When Ag1 Li1 Te1 in P4/nmm, No. 129 is calculated with DFT-PBEsol, the absolute ratio of negative- to positive-Grüneisen mode contributions to thermal expansion at room temperature (PBEsol) is 0.0 %.